* YGd3O6 (space group R-3), (21-34) surface: r²SCAN E_vac − E_VBM 4.53 eV
* Ga2MgSiN4 (space group Pmn2_1), (110) surface: r²SCAN E_vac − E_VBM 5.16 eV